According to r²SCAN, PdAgAuIn (F-43m) has an occupation n_4d per Pd atom of 9.5, an occupied Pd 4d band center relative to the Fermi level of -2.68 eV, an occupation n_4d per Ag atom of 9.8, an occupied Ag 4d band center relative to the Fermi level of -4.79 eV, an occupation n_5d per Au atom of 9.7 and an occupied Au 5d band center relative to the Fermi level of -4.92 eV.

At the r²SCAN level, Sc12Co6Cu (Im-3) shows a Vzz(Sc) of -2.07 ×10²¹ V/m², a quadrupole asymmetry parameter for scandium of 0.49, an absolute value of the nuclear quadrupole coupling constant of scandium of 11.0 MHz, a highest Sc NQR frequency of 2.30 MHz, a Vzz(Co) of 4.88 ×10²¹ V/m² and a quadrupole asymmetry parameter for cobalt of 0.56.

According to r2SCAN+U, Cs4UCl7 (C2/m) has a NV (300 K) of 1.9e+21 per cm³, a spacing between the uppermost valence band and the next one of like spin of 0.00 eV and a depth of the opposite-spin valence-band top below the VBM of 2.36 eV.

At the r²SCAN level, CaScSn2 (Amm2) (remark: metallic, and in good metals electrons carry most of the heat) shows a K/G of 1.88, a longitudinal sound velocity of 4.36 km/s, a transverse elastic wave velocity vt of 2.43 km/s, a mean sound speed of 2.71 km/s, a θD of 270 K and a minimum lattice thermal conductivity of 0.57 W/(m K).

At the r²SCAN level, BaPdCuGe2 (I-4m2) shows a σ_abs/V for a small spherical nanoparticle in water at λ = 400–700 nm of 26 μm²/μm³ and a σ_abs/V for a small spherical nanoparticle in water at λ = 700–1350 nm of 8.6 μm²/μm³.

At the r²SCAN level, LiBa2AlO4 (P21/m) shows a computed lowest direct bandgap of 4.34 eV.

At the r²SCAN level, Hf2Ta3Ga4 (P21/c) shows a Bader volume averaged over Hf sites of 15.5 Å³, a Bader volume averaged over Ta sites of 17.1 Å³ and a Bader volume averaged over Ga sites of 18.6 Å³.

According to r²SCAN, Mg2ZrRh3 (P4/mmm) has a spectral reflectance R(λ) at 450 nm of 46 %, a spectral reflectance R(λ) at 550 nm of 49 %, a spectral reflectance R(λ) at 633 nm of 55 % and a spectral reflectance R(λ) at 650 nm of 56 %.